We ran r2SCAN on tetragonal AcPt2Si2 [P4/nmm, No. 129] and found that its interband ε2 (0.5 eV) is 55, its interband ε2 (0.75 eV) is 41, its interband ε2 (1 eV) is 29, its interband ε2 (1.25 eV) is 21, its interband ε2 (1.5 eV) is 15 and its interband ε2 (2 eV) is 12.